Computed values

Formula	Symmetry	Case	Theory	Density of states within about 0.4 eV of the Fermi level [states/eV per atom]
fcc Ir	Fm-3m	substitutional Cu, 1 out of 27	PBE	1.024